polar orthorhombic (Pca21) HfO2 with La on 6.25% of the cation sites and compensating vacancies on 1.56% of the O sites, with the dopants filling adjacent cation planes in turn, normal to the polar phase's b axis, stress-free, Hf30La2O63 cell | HSE (remark: not checked against measurements) | unit-cell edge length a: 5.281 Å | unit-cell dimension along the b axis: 5.064 Å | unit-cell edge c: 5.104 Å
Be/Ti co-doped zinc-blende AlN (25% Be and 25% Ti, as fractions of cation sites), σ = 0, single SQS configuration, Al24Be12Ti12N48 | GGA-PBEsol (remark: not checked against measurements) | unit-cell edge length a: 4.338 Å
vacancy-compensated Lu-doped Pca2₁ HfO2, Lu on 6.25% of cation sites and vacancies on 1.56% of O sites, (111) film, 0% epitaxial strain, one Hf30Lu2O63 SQS supercell | DFT-LDA (remark: not checked against measurements) | unit-cell edge length a: 5.184 Å | unit-cell dimension along the b axis: 4.987 Å | unit-cell edge c: 5.028 Å
layered hexagonal (held flat) Zn0.67Mg0.33O with S on 2.08% of the anion sites, stress-free, one quasi-random Zn32Mg16O47S cell | DFT-LDA (remark: not checked against measurements) | unit-cell edge length a: 3.413 Å | unit-cell edge c: 4.342 Å
layered hexagonal (held flat) GaN with In on 16.7% of the cation sites, clamped to the wurtzite phase's (0001) plane at -2% biaxial strain, one quasi-random Ga40In8N48 cell | DFT-LDA (remark: not checked against measurements) | unit-cell edge length a: 3.146 Å | unit-cell edge c: 5.586 Å
Li/P co-doped zinc-blende GaN (4.17% Li and 4.17% P, as fractions of cation sites), σ = 0, single SQS configuration, Ga44Li2P2N48 | r2SCAN+rVV10 (remark: not checked against measurements) | unit-cell edge length a: 4.473 Å
B1-MgO/B1-ZnO (110) superlattice, 2 and 1 cation planes in turn, stress-free, space group Immm, pseudocubic axes a ≤ b | GGA-PBEsol (remark: not checked against measurements) | unit-cell edge length a: 4.231 Å | length of lattice vector b: 4.231 Å | cell parameter along the c axis: 4.227 Å | cell volume divided by the number of formula units: 18.92 Å³ | maximum lattice angle deviation from 90°: 0.1 °
polar orthorhombic (Pca21) ZrO2 with La on 3.12% of the cation sites and H on 1.56% of the anion sites, stress-free, one quasi-random Zr31LaO63H cell | HSE (remark: not checked against measurements) | unit-cell edge length a: 5.280 Å | unit-cell dimension along the b axis: 5.074 Å | unit-cell edge c: 5.101 Å